When the recoil ejection of SiCl3 from the surface of (2×1)-reconstructed Si(100) surface with one H per dimer atom, to which 3.4 HCl per nm² are then added (SiCl3 group with 1 Si–Si back-bond and its Si at 1.19 Å below the outermost atom, launched as a whole with 4.373 eV along the outward normal, 1.18 nm² surface cell, T = 0 K, single trajectory) is calculated with r²SCAN molecular dynamics, the restoring force on the SiCl3 group at t = 20.59 fs is 1.95 eV/Å, the restoring force on the SiCl3 group at t = 44.79 fs is 2.10 eV/Å, the restoring force on the SiCl3 group at t = 73.39 fs is 2.11 eV/Å, the restoring force on the SiCl3 group at t = 112.99 fs is 1.77 eV/Å and the restoring force on the SiCl3 group at t = 189.99 fs is 0.26 eV/Å.